When substitutional Mg at the Al site of the Σ5 (310)[001] symmetric tilt grain boundary in CsCl-type RuAl (one solute atom per 0.84 nm²) is calculated with RPBE (remark: not checked against measurements), the segregation energy at the most stable site, relative to a substitutional site in bulk RuAl (negative = favorable segregation) is -0.98 eV.